Calculated properties

Pt2Bi3Te (P-3m1), (0001) surface, slab: large by r2SCAN meta-GGA -> adsorption energy of S by r2SCAN 0.27 eV
Ba3Ag4Sn4 (Immm), (001) surface by r2SCAN meta-GGA -> adsorption energy of S by r2SCAN -2.39 eV
Nb2PdAl3 (10-10) surface (P6_3/mmc, no. 194), slab: large by r2SCAN meta-GGA -> adsorption energy of S by r2SCAN -3.07 eV